r²SCAN run on CsKC₂ (010) (#62), 14.6 Å thin film finished: electron affinity = 0.52 eV
PBEsol+D3 run on BiSbTe₃, sheet finished: electron affinity = 4.31 eV
r²SCAN run on Sr5N2Se2 (C2/m), (110) surface, 9.2 Å film finished: electron affinity = 2.57 eV
mTASK run on In2S3 (Cm), sheet, 2 layers (remark: doubtful) finished: electron affinity = 4.41 eV
PBEsol run on RhAsS (001) (#198), 11.5 Å thin film finished: electron affinity = 4.76 eV
r²SCAN+D3(BJ) run on K3NbSe2Te2 (Fmm2), (110) surface, 12.1 Å film finished: electron affinity = 3.71 eV
LDA run on In6P5As (C2), (100) surface, 12.5 Å film finished: electron affinity = 4.46 eV
HSE06+D3 run on Hf₃Zr₂Se₁₀ (#12), sheet, 2 ML finished: electron affinity = 4.95 eV
SCAN+rVV10 run on SrSnS2 (P21/m), (100) surface, 8.4 Å film finished: electron affinity = 3.16 eV
PBEsol run on TiGeO4 (I-4m2), (100) surface, 3.7 Å film finished: electron affinity = 4.65 eV
rev-vdW-DF2 run on InGaSSe (Cm), sheet, 1 layer finished: electron affinity = 3.90 eV
LDA run on Pb₃Sn₂SeTe₄ (100) (#44), 8.9 Å thin film finished: electron affinity = 4.20 eV
HISS run on Cu₂CoBr₄ (101) (#121), 9.9 Å thin film finished: electron affinity = 3.44 eV
r²SCAN+SOC run on Sr₂Pb (001) (#62), 15.1 Å thin film finished: electron affinity = 2.54 eV
LDA run on RhAsTe (001) (#198), 15.4 Å thin film finished: electron affinity = 4.99 eV
r²SCAN+rVV10 run on Mn2HfWO8 (Cmmm), (010) surface, 7.0 Å film (remark: not the ground state) finished: electron affinity = 5.55 eV
MVS run on Mg3BN3 (P63/m), (0001) surface, 8.9 Å film finished: electron affinity = 2.41 eV
TASK run on SrTlO₂Br (010) (#11), 4.4 Å thin film finished: electron affinity = 2.28 eV
rVV10 run on PtSSe (R-3m), sheet, 4 layers finished: electron affinity = 5.46 eV
PBEsol+D3 run on CsClF6 (R-3m), (11-20) surface, 8.6 Å film finished: electron affinity = 4.72 eV
r²SCAN+D4 run on Ga₃AlP₃Sb (112̄0) (#160), 6.0 Å thin film finished: electron affinity = 4.86 eV
BEEF-vdW run on MgSn2As2, (11-20) film, about 8 Å thick (on the ordered crystal's own axes), with Pb for the outermost Sn finished: electron affinity = 4.50 eV
r²SCAN run on Ca2SnSe4 (Pbam), (010) surface, 5.8 Å film finished: electron affinity = 4.10 eV
r²SCAN run on FrK₂As (110) (#225), 5.9 Å thin film finished: electron affinity = 1.68 eV